Computed values

With r²SCAN+rVV10, we obtain for Cd<sub>2</sub>TlCs<sub>2</sub>Cl<sub>7</sub> (I4/mmm) a n(Cs 5p) per atom summed over filled states of 6.0, an occupied Cs 5p band center relative to the valence band maximum of -6.17 eV, a n(Tl 6s) per atom summed over filled states of 2.0, an occupied Tl 6s band center relative to the valence band maximum of -2.74 eV, a n(Tl 6p) per atom summed over filled states of 0.6 and a n(Cd 4d) per atom summed over filled states of 10. With DFT-r2SCAN, we obtain for AlTa (Cmcm) a n(Ta 5d) per atom summed over filled states of 4.1, a normalized first moment of the occupied Ta 5d projected density of states about E<sub>F</sub> of -2.26 eV, a n(Al 3p) per atom summed over filled states of 2.3 and a normalized first moment of the occupied Al 3p projected density of states about E<sub>F</sub> of -3.74 eV. With DFT-r2SCAN, we obtain for In<sub>21</sub>Pd<sub>10</sub>La<sub>4</sub> (C2/m) a n(La 5d) per atom summed over filled states of 2.3, a normalized first moment of the occupied La 5d projected density of states about E<sub>F</sub> of -2.39 eV, a n(La 4f) per atom summed over filled states of 0.2, a normalized first moment of the occupied La 4f projected density of states about E<sub>F</sub> of -1.56 eV, a n(Pd 4d) per atom summed over filled states of 9.3 and a normalized first moment of the occupied Pd 4d projected density of states about E<sub>F</sub> of -3.31 eV. With r²SCAN+U, we obtain for VAcO<sub>3</sub> (Imma) a n(O 2p) per atom summed over filled states of 4.9 and an occupied O 2p band center relative to the valence band maximum of -4.25 eV. With DFT-r2SCAN, we obtain for In<sub>3</sub>ZnPt<sub>2</sub>La<sub>3</sub> (P-62m) a n(La 5d) per atom summed over filled states of 2.2, a normalized first moment of the occupied La 5d projected density of states about E<sub>F</sub> of -2.49 eV, a n(La 4f) per atom summed over filled states of 0.2, a normalized first moment of the occupied La 4f projected density of states about E<sub>F</sub> of -1.83 eV, a n(Pt 5d) per atom summed over filled states of 8.9 and a normalized first moment of the occupied Pt 5d projected density of states about E<sub>F</sub> of -3.24 eV. Calculations on NpCuFrSe<sub>3</sub> (Cmcm) with r²SCAN+rVV10 yield a n(Cu 3d) per atom summed over filled states of 9.7, an occupied Cu 3d band center relative to the valence band maximum of -1.75 eV, a n(Np 6d) per atom summed over filled states of 2.4, a n(Np 5f) per atom summed over filled states of 4.0, an occupied Np 5f band center relative to the valence band maximum of -0.77 eV and a n(Se 4p) per atom summed over filled states of 4.6. With r²SCAN+rVV10, we obtain for C<sub>40</sub>H<sub>26</sub>K<sub>2</sub>O<sub>8</sub> (C2/c) a n(O 2p) per atom summed over filled states of 4.7 and an occupied O 2p band center relative to the valence band maximum of -3.45 eV. Calculations on Al<sub>2</sub>Sr<sub>2</sub>GeO<sub>7</sub> (P2<sub>1</sub>) with DFT-r2SCAN yield a n(O 2p) per atom summed over filled states of 5.2 and an occupied O 2p band center relative to the valence band maximum of -2.07 eV. With r²SCAN+rVV10, we obtain for HfInCuTe<sub>3</sub> (Pnma) a n(Te 5s) per atom summed over filled states of 1.7, an occupied Te 5s band center relative to the valence band maximum of -11.86 eV, a n(Te 5p) per atom summed over filled states of 4.5 and an occupied Te 5p band center relative to the valence band maximum of -3.43 eV. Calculations on Bi<sub>2</sub>Te<sub>4</sub>O<sub>11</sub> (P2<sub>1</sub>/c) with DFT-r2SCAN yield a n(Bi 6s) per atom summed over filled states of 1.8, an occupied Bi 6s band center relative to the valence band maximum of -8.14 eV, a n(Bi 6p) per atom summed over filled states of 1.3, an occupied Bi 6p band center relative to the valence band maximum of -3.90 eV, a n(Te 5s) per atom summed over filled states of 1.4 and an occupied Te 5s band center relative to the valence band maximum of -8.10 eV. Calculations on Ga<sub>9</sub>Pd<sub>2</sub>La<sub>3</sub> (Immm) with DFT-r2SCAN yield a n(Ga 4s) per atom summed over filled states of 1.0, a normalized first moment of the occupied Ga 4s projected density of states about E<sub>F</sub> of -6.72 eV, a n(Ga 4p) per atom summed over filled states of 2.0 and a normalized first moment of the occupied Ga 4p projected density of states about E<sub>F</sub> of -3.16 eV. With DFT-r2SCAN, we obtain for SnNa<sub>2</sub>F<sub>6</sub> (P4<sub>2</sub>/mnm) a n(Sn 5s) per atom summed over filled states of 0.5, an occupied Sn 5s band center relative to the valence band maximum of -4.94 eV, a n(Sn 5p) per atom summed over filled states of 0.7, an occupied Sn 5p band center relative to the valence band maximum of -2.67 eV, a n(F 2p) per atom summed over filled states of 5.7 and an occupied F 2p band center relative to the valence band maximum of -1.10 eV.